Computed values

compound, case, functional, remark, adsorbate-induced shift in the spin moment of the FM slab [μB per molecule]
bare Ni(111) surface, "ordered monolayer of the phosphonic acid C11H25O4P (R-PO(OH)2 → RPO3H* + ½ H2, R = 11-hydroxyundecyl), 3.85 molecules per square nanometre, with 1 in the computational cell", BEEF-vdW on rev-vdW-DF2 geometries, not checked against measurements; uncertain by about 0.2 μB, 0.2